Simulation summary

[rev-vdW-DF2] rhombohedral SnGe₄STe₄ in R3m, under uniaxial strain of +1.5% in the [112̄0] direction, other dimensions fixed (remark: doubtful): hole mass (harmonic mean over directions) = 0.201 m_e
[optB88-vdW] rock-salt KBr in Fm3̄m: hole mass (harmonic mean over directions) = 1.253 m_e
[r2SCAN+D3(BJ)] orthorhombic CaCO₃ in Pnma, (001)-plane biaxial strain: +1.6% (remark: doubtful): hole mass (harmonic mean over directions) = 2.815 m_e
[PBEsol] monoclinic Ag₃Cu₅O₄ (silver copper oxide) in Cm, (001)-plane biaxial strain: -1.5% (remark: doubtful: the gap is so narrow that the bands may be inverted): hole mass (harmonic mean over directions) = 0.522 m_e
[vdW-DF-C09] monoclinic KLaSiS₄ in P2₁/m (remark: doubtful): hole mass (harmonic mean over directions) = 0.592 m_e
[TPSS] InAu7O4 in C2/m, +3% biaxial strain in the (100) plane, other dimensions held (remark: doubtful): hole mass (harmonic mean over directions) = 0.300 m_e
[LDA] monoclinic Rb₂TaNbO₆ (rubidium tantalum niobium oxide) in Pm, fixed K₂TaNbO₆ cell (remark: doubtful): hole mass (harmonic mean over directions) = 1.403 m_e
[AM05] monoclinic In₃Ga₂AlN₆ (indium gallium aluminum nitride) in Cm: hole mass (harmonic mean over directions) = 0.237 m_e
[GLLB-SC] monoclinic Li₅SbO₅ in C2/m, under uniaxial strain of +3% in the [001] direction, other dimensions fixed (remark: doubtful): hole mass (harmonic mean over directions) = 1.753 m_e
[PBE+D4] InGa3Se3S in P3m1: hole mass (harmonic mean over directions) = 0.206 m_e
[PBEsol] Rb2PbGeO4 in C2, on the lattice of Cs2PbGeO4 (remark: doubtful): hole mass (harmonic mean over directions) = 5.559 m_e
[PBEsol] kalsilite (KAlSiO4) in P63, -3% biaxial strain in the (11-20) plane (remark: doubtful): hole mass (harmonic mean over directions) = 2.038 m_e
[r²SCAN] orthorhombic TiGeSi₂O₈ in Imm2, fixed SnGeSi₂O₈ cell: hole mass (harmonic mean over directions) = 1.494 m_e
[TPSS] orthorhombic BiNbO₄ (bismuth niobium oxide) in Cmmm: hole mass (harmonic mean over directions) = 0.365 m_e
[PBEsol] La8N4Te3Se3 in Pm: hole mass (harmonic mean over directions) = 0.816 m_e
[r²SCAN] orthorhombic Sc₂Se₃ (scandium selenide) in Pnma, biaxially strained by +2% in the (100) plane, cell otherwise fixed: hole mass (harmonic mean over directions) = 0.485 m_e, energy relative to the unstrained cell = 8.280 meV/atom, mean in-plane stress, positive in tension = 3.114 GPa